Computed values

formula; symmetry; system; theory; result
AlRh2Ta; No. 123; -3% [110] uniaxial strain; r2SCAN meta-GGA; "electronic DOS in a window of about ±0.2 eV centered on the Fermi energy 0.463 states/eV per atom; average vF 6.382 10⁵ m/s; E_strained − E_unstrained 9.653 meV/atom; uniaxial stress σ (positive in tension) -7.001 GPa"
In2Cu2NiPdZr2; No. 115; -; DFT-LDA; electronic DOS in a window of about ±0.2 eV centered on the Fermi energy 0.424 states/eV per atom
AlFeHf2; No. 123; -; DFT-LDA; "electronic DOS in a window of about ±0.2 eV centered on the Fermi energy 0.678 states/eV per atom; degree of spin polarisation around EF 46.51 %; maximum site-projected spin moment 0.951 Bohr magnetons; magnetocrystalline anisotropy energy (positive for an easy axis) -0.047 meV/atom; magnetocrystalline anisotropy energy density (positive for an easy axis) -0.463 MJ/m³; mL (most magnetic element) 0.049 Bohr magnetons"
Al4Fe3Ru; No. 123; -; DFT-LDA; "electronic DOS in a window of about ±0.2 eV centered on the Fermi energy 1.063 states/eV per atom; degree of spin polarisation around EF -49.11 %; maximum site-projected spin moment 0.696 Bohr magnetons"